Computed values

crystal, space group, method, result
LaYPS, R3m, r²SCAN, mean Bader basin volume V_Bader of La 22.2 Å3; mean Bader basin volume V_Bader of Y 15.5 Å3; mean Bader basin volume V_Bader of P 30.7 Å3; mean Bader basin volume V_Bader of S 28.9 Å3
C7H6CoN4, C2/c, r2SCAN+rVV10, C46 0.0 GPa
O6 Ru1 Sr2 Ta1, C2/m, HSE, computed smallest direct gap 1.80 eV
Ag1 Ga2, P-3m1, r²SCAN, "perceptual lightness L* 91; CIELAB a* (+ red, − green) 1; CIELAB b* (+ yellow, − blue) -3; C*ab 3"
Mn1 Np1 O6 Zn2, R-3, r2SCAN+U, magnitude of the Mn spin magnetic moment with spin-orbit coupling 4.10 μ_B; magnitude of the Np spin magnetic moment with spin-orbit coupling 1.24 μ_B; net spin moment μS from a spin-orbit calculation 5.93 μB per formula unit
Cr5 Se4 Te4, C2/m, r²SCAN, Se local moment -0.17 μ_B
Cs2 Li2 Pa1 Te4, C2/m, r2SCAN+rVV10, C46 1.7 GPa
C6H8Br2O2S, P-1, HSE, computed energy band gap 4.33 eV
RaThBi2, R-3m, r2SCAN+rVV10 shifted to the HSE06 gap, long-wavelength index of refraction 3.88; ion-clamped dielectric constant 15.1; refractive index n (λ = 589 nm) 3.57; long-wavelength birefringence 0.246; birefringence value (Δn) at λ = 589 nm 0.429; direct-transition absorption onset at α = 1 × 10⁴ cm⁻¹ 0.83 eV
Ca4AuIn, P21/m, r²SCAN, Ca 3d contribution to N(EF) in states per eV per Ca atom 0.50; Au 5d contribution to N(EF) in states per eV per Au atom 0.031; In 5s contribution to N(EF) in states per eV per In atom 0.022; In 5p contribution to N(EF) in states per eV per In atom 1.03
Ag1 Ge2 S6 Y1, C2/c, r²SCAN, Ge–S nearest-neighbor distance 2.20 Å; Ag–S nearest-neighbor distance 2.50 Å; Y–S nearest-neighbor distance 2.71 Å
Br2 Cs2 Hf1 I4, C2/m, r2SCAN+rVV10, unsigned quadrupole coupling constant (QCC) of Hf 1077 MHz; Hf NQR frequency ν_NQR (highest line) 231 MHz; electric field gradient Vzz at I 25.3 ×10²¹ V/m²; η of the EFG at I 0.25; unsigned quadrupole coupling constant (QCC) of I 422 MHz; I NQR frequency ν_NQR (highest line) 125 MHz
Sr4Cu2Al3, C2/m, r²SCAN, C11 39.7 GPa; C12 23.9 GPa; C13 18.0 GPa; C22 68.6 GPa; C23 16.6 GPa; C33 44.0 GPa
S5 Sm2 Th1, Pnma, r²SCAN, K/μ 1.89; longitudinal wave speed cL 4.59 km/s; speed of sound (transverse waves) 2.56 km/s; Debye-averaged speed of sound 2.85 km/s; Debye temperature 298 K; minimum lattice thermal conductivity 0.67 W m-1 K-1
Ca3 S1 Te2, P-3m1, HSE, computed smallest direct gap 3.23 eV; computed SOC-corrected band gap 1.87 eV; computed minimum vertical band gap in the presence of SOC 2.97 eV
NaErSi2O6, C2/c, r2SCAN shifted to the HSE06 gap, long-wavelength index of refraction 1.64; ion-clamped dielectric constant 2.69; refractive index n (λ = 589 nm) 1.65; long-wavelength birefringence 0.017; birefringence value (Δn) at λ = 589 nm 0.018; Abbe number Vd 70
tantalum pentafluoride (TaF5), Pnma, r2SCAN+rVV10 shifted to the HSE06 gap, long-wavelength index of refraction 1.51; ion-clamped dielectric constant 2.28; refractive index n (λ = 589 nm) 1.52; long-wavelength birefringence 0.014; birefringence value (Δn) at λ = 589 nm 0.015; Abbe number Vd 67
I1 La5 Pb3, P6_3/mcm, r²SCAN, shear modulus 28.8 GPa; Young's modulus 72.4 GPa; Poisson's ratio (μ) 0.26; volumetric mass density 7.89 g cm⁻³; K 48.6 GPa; elastic anisotropy index Aᵁ 0.13
Cr1 Ni1 V4, P4/mmm, r²SCAN, V–Cr nearest-neighbor distance 2.52 Å; V–Ni nearest-neighbor distance 2.53 Å
C12H17KO, P2_1, r2SCAN+rVV10, energy separation between the two highest valence bands 0.24 eV
Ir1 Ni3 Si2, Pmc2_1, r²SCAN, "perceptual lightness L* 75; CIELAB a* (+ red, − green) -1; CIELAB b* (+ yellow, − blue) 1; C*ab 2"
Cs2 Pd1 S1 Se1, Imm2, r2SCAN+rVV10, formation energy per atom -1.08 eV/atom
Cs1 Se4 Tl1 Y2, P-6m2, r2SCAN+rVV10, m*_DOS (electrons) 2.4 m_e; CB effective density of states at room temperature 9.2e+19 per cm³; energy separation between the two lowest conduction bands 0.24 eV; mh 0.71 m_e; valence band DOS mass 1.0 m_e; valence band effective density of states Nv at room temperature 2.6e+19 per cm³
Ag2 Ga2 S1 Te3, C2, r2SCAN+rVV10, energy separation between the two highest valence bands 0.12 eV